Formula	Symmetry	Case	Method	Work function [eV]
tetragonal HfZrAu	I4mm	(103) face, ZrAu-terminated, with Hf beneath	r²SCAN	4.0
orthorhombic La5V3O7Se6	Pmmn	(010) face, LaVOSe2-terminated, with O beneath	r²SCAN	3.9
rhombohedral Ge2Se3	R-3m	(01-15) face, terminated by a half-occupied layer of Ge2Se, with Se beneath	r²SCAN+rVV10	5.1
tetragonal SrPd2Al9	I4_1/amd	(101) face, terminated by 2 Al, with Pd beneath	r²SCAN	4.2